Simulation summary

rearranged configuration of clean monoclinic HfO₂(001) after Br-for-O substitution (2.8 O nm⁻², 2 Br per O), 1.05 nm² slab cell; rev-vdW-DF2//r2SCAN+rVV10 (remark: a rebuilt layer, which a real surface needn't reach); shift of the vacuum level from the unmodified surface (against the potential deep in the slab): 0.03 eV